Compound & Space group & Method & Result \\
\hline
MgRuIr6 & P4/mmm & r2SCAN meta-GGA & unscreened plasma energy of the conduction electrons 5.74 eV; smallest principal Drude plasma energy ħω_p 4.47 eV; −Re(ε)/Im(ε) at a wavelength of 633 nm 0.45; solar absorptance of an opaque sample 25 %; visible light transmission (VLT) through a 10 nm film 8 %; spectral width of the hyperbolic regime 0.00 eV \\
Ba$_5$Bi$_3$F & #140 & r²SCAN+rVV10 shifted to the HSE06 gap & calculated absorption onset relative to the band gap 0.06 eV; energy at which direct absorption first reaches 10 per micrometre 1.48 eV; direct absorption coefficient at 589 nm 27 per μm; maximum theoretical PV efficiency for a 0.5-micrometer-thick absorber (direct absorption only) 29.5 % \\
Zr$_2$Mo$_3$Ir & #194 & r2SCAN meta-GGA & ε$_2$ at 3 eV excluding the intraband (Drude) term 23; ε$_2$ at 5 eV excluding the intraband (Drude) term 14 \\
TaRhIrGa & #119 & r2SCAN meta-GGA & reflectance at 450 nm 52 %; reflectance at 550 nm 51 %; reflectance at 633 nm 52 %; reflectance at 650 nm 52 % \\